| Crystal | Case | Functional | Remark | Result |
|---|---|---|---|---|
| Ni(dmap) adsorbed on Al/Ni-terminated NiAl(110) precovered with 5.3 Al(CH3) per nm² | 0.94 nm² cell, dmap: 1-dimethylamino-2-propoxide | rev-vdW-DF2 | - | sum of net atomic Bader charges over the adsorbate -1.08 e; adsorbate-induced work function change -0.68 eV; highest harmonic vibrational frequency of the adsorbate 3082 cm-1 |
| WF6 on AlN(10-10) with OH on all top Al sites and H on all top N sites, one per site | adsorbed without dissociation, 1.08/nm² | r²SCAN+rVV10 | partly dissociated, with a bond stretched by over 18%; the surface is metastable, as it has a lower form; at best metastable, as a reacted form is lower in r2SCAN+rVV10; a bond of the surface opens | adsorbate charge state from Bader charge analysis (net charge, electron gain negative) -0.64 e; ΔE_vac on adsorption 0.78 eV |
| Rh(acac)(CO)2 adsorbed on Rh(111) precovered with 3.8 CO per nm² | 1.57 nm² cell, acac: acetylacetonate | rev-vdW-DF2 | - | sum of net atomic Bader charges over the adsorbate -0.14 e; adsorbate-induced work function change -0.67 eV; highest harmonic vibrational frequency of the adsorbate 3066 cm-1 |
| Hf(HF)NF/HfN(100) with mixed Hf/N termination | - | rev-vdW-DF2 | some starts fell apart, so it may be short-lived | sum of net atomic Bader charges over the adsorbate -0.90 e; ΔΦ (after minus before adsorption) at one adsorbate per 1.03 nm² 0.88 eV; highest harmonic vibrational frequency of the adsorbate 2749 cm-1 |
| NF3 on the hydroxylated (001) facet of monoclinic-phase HfO2 bearing 7.6 bridging OH nm⁻² | adsorbed without dissociation, 0.95/nm² | r²SCAN+rVV10 | at best metastable, as a reacted form is lower in r2SCAN+rVV10 | adsorbate charge state from Bader charge analysis (net charge, electron gain negative) -0.01 e; ΔE_vac on adsorption -0.15 eV |
| GaMe3 adsorbed on β-Si3N4(10-10) with 4.5 NH2 and 4.5 NH per nm² | adsorbed without dissociation, 0.76/nm² | r²SCAN+rVV10 | - | adsorbate charge state from Bader charge analysis (net charge, electron gain negative) -0.13 e; ΔE_vac on adsorption 0.53 eV |
| SiH2I2* on Ni–Si-terminated NiSi(111) with 1.9 preadsorbed Cp groups per nm² | in-plane cell area 1.54 nm² | rev-vdW-DF2 | an adsorbed state may be short-lived | sum of net atomic Bader charges over the adsorbate -0.06 e; adsorbate-induced work function change 0.37 eV; highest harmonic vibrational frequency of the adsorbate 2178 cm-1 |
| SiHCl2 on NbSi2(10-12) with Si termination and an I precoverage of 5.2 per nm² | in-plane cell area 1.53 nm² | rev-vdW-DF2 | - | sum of net atomic Bader charges over the adsorbate -0.21 e; adsorbate-induced work function change 0.19 eV; highest harmonic vibrational frequency of the adsorbate 2160 cm-1 |
| O2 adsorbed on the clean ZrN(100) surface | adsorbed without dissociation, 0.73/nm² | r²SCAN+rVV10 | the program warned about an electronic state | adsorbate charge state from Bader charge analysis (net charge, electron gain negative) -1.27 e; work function shift upon adsorption 0.64 eV; adsorbate spin magnetic moment from Hirshfeld partitioning (absolute value) 0.00 μ_B |
| CH3CH2OH on Ru(0001) + 1.9 chd/nm² precoverage | 1.59 nm² cell, chd: 1,3-cyclohexadiene | rev-vdW-DF2 | - | sum of net atomic Bader charges over the adsorbate -0.03 e; adsorbate-induced work function change 0.03 eV; highest harmonic vibrational frequency of the adsorbate 3325 cm-1 |
| atomic O adsorbed on Mo(321) precovered with 5.4 I per nm² | 1.11 nm² cell | rev-vdW-DF2 | - | sum of net atomic Bader charges over the adsorbate -1.07 e; adsorbate-induced work function change 0.05 eV; highest harmonic vibrational frequency of the adsorbate 522 cm-1 |
| SiH4 on the Si-terminated tetragonal WSi2(112) surface at an initial Br coverage of 6.4 atoms/nm² | in-plane cell area 1.24 nm² | rev-vdW-DF2 | the surface itself rearranges; the layer has a lower arrangement that the search missed | sum of net atomic Bader charges over the adsorbate -0.01 e; adsorbate-induced work function change 0.00 eV; highest harmonic vibrational frequency of the adsorbate 2186 cm-1 |
| PH2/RuAl(110) with mixed Al/Ru termination | - | rev-vdW-DF2 | - | sum of net atomic Bader charges over the adsorbate -0.16 e; ΔΦ (after minus before adsorption) at one adsorbate per 1.01 nm² -0.15 eV; highest harmonic vibrational frequency of the adsorbate 2269 cm-1 |
| pyridine adsorbed on GaN(0001), with H on three in four of the top Ga atoms | adsorbed without dissociation, 0.95/nm² | r²SCAN+rVV10 | the slab has an unscreened polarization field; at best metastable, as a reacted form is lower in r2SCAN+rVV10; a bond of the surface opens | adsorbate charge state from Bader charge analysis (net charge, electron gain negative) 0.12 e; ΔE_vac on adsorption -1.71 eV |
| IrCl3(ads) on NH-precovered Ir(111) with a NH areal density of 7.8 × 10^14 cm⁻² | in-plane cell area 1.03 nm² | rev-vdW-DF2 | the layer rearranges into a higher form than its reference, and a lower one may exist; an adsorbed state may be short-lived; the layer has a lower arrangement that the search missed | sum of net atomic Bader charges over the adsorbate -0.90 e; adsorbate-induced work function change 2.19 eV; highest harmonic vibrational frequency of the adsorbate 271 cm-1 |
| WF6(ads) on bare α-phase Al2O3(1-102) | adsorbed without dissociation, 0.82/nm² | r²SCAN+rVV10 | partly dissociated, with a bond stretched by over 18%; a bond of the surface opens | adsorbate charge state from Bader charge analysis (net charge, electron gain negative) -0.67 e; ΔE_vac on adsorption 1.07 eV |
| SiH2CH3 adsorbed on Si-terminated MnP-structured RhSi(011) (b < a < c) precovered with 20.2 Rh nm⁻² | in-plane cell area 1.58 nm² | rev-vdW-DF2 | - | sum of net atomic Bader charges over the adsorbate 0.60 e; adsorbate-induced work function change -0.23 eV; highest harmonic vibrational frequency of the adsorbate 3030 cm-1 |
| AlI adsorbed on (110)-oriented, Al/Co-terminated CoAl after prior adsorption of 5.5 P atoms per nm² | in-plane cell area 0.91 nm² | rev-vdW-DF2 | the program warned about an electronic state | sum of net atomic Bader charges over the adsorbate 0.92 e; adsorbate-induced work function change 0.09 eV; highest harmonic vibrational frequency of the adsorbate 430 cm-1 |
| Al(CH3)2Cl adsorbed on Al/Rh-terminated RhAl(110) precovered with 15.8 Rh per nm² | 1.01 nm² cell | rev-vdW-DF2 | an adsorbed state may be short-lived; it may split as it lands | sum of net atomic Bader charges over the adsorbate 0.56 e; adsorbate-induced work function change -0.42 eV; highest harmonic vibrational frequency of the adsorbate 3018 cm-1 |
| IrCl(CO)3 adsorbed on an IrSi(011) slab (axes b < a < c), Si-terminated and precovered with 19.1 Ir per nm² | in-plane cell area 1.57 nm² | rev-vdW-DF2 | an adsorbed state may be short-lived; it may split as it lands | sum of net atomic Bader charges over the adsorbate -0.39 e; adsorbate-induced work function change 0.26 eV; highest harmonic vibrational frequency of the adsorbate 2034 cm-1 |
| dmap adsorbed on Al-terminated Ni2Al3(10-11) | dmap: 1-dimethylamino-2-propoxide | rev-vdW-DF2 | - | sum of net atomic Bader charges over the adsorbate -1.06 e; ΔΦ (after minus before adsorption) at one adsorbate per 1.21 nm² -1.04 eV; highest harmonic vibrational frequency of the adsorbate 3031 cm-1 |
| NH2 on a bare zinc-blende-phase ZnS(110) slab | adsorbed without dissociation, 0.82/nm² | r²SCAN+rVV10 | - | adsorbate charge state from Bader charge analysis (net charge, electron gain negative) -0.01 e; ΔE_vac on adsorption -0.46 eV; adsorbate spin magnetic moment from Hirshfeld partitioning (absolute value) 0.83 μ_B |
| SiH2CH3* on Co/Si-terminated CoSi(100) precovered with 3.4 CH2CHCH2/nm² | in-plane cell area 1.17 nm² | rev-vdW-DF2 | the layer rearranges into a higher form than its reference, and a lower one may exist | sum of net atomic Bader charges over the adsorbate -0.06 e; adsorbate-induced work function change 0.00 eV; highest harmonic vibrational frequency of the adsorbate 3039 cm-1 |
| W(CO)6 adsorbed on bare rutile SnO2(110) | coverage 0.78 per nm², intact | r²SCAN+rVV10 | - | adsorbate charge state from Bader charge analysis (net charge, electron gain negative) 0.04 e; ΔE_vac on adsorption -1.06 eV |